Calculated properties

With r2SCAN+SOC, we obtain for orthorhombic ZrMnSi2 (Immm, #71) a magnetic anisotropy constant K of 0.044 MJ/m³ and a magneto-crystalline anisotropy energy E_MCA of 0.016 meV per magnetic atom.
With r2SCAN+SOC, we obtain for rhombohedral NbVMnNi9 (R3m, #160) a magnetic anisotropy constant K of -0.16 MJ/m³ and a magneto-crystalline anisotropy energy E_MCA of -0.13 meV per magnetic atom.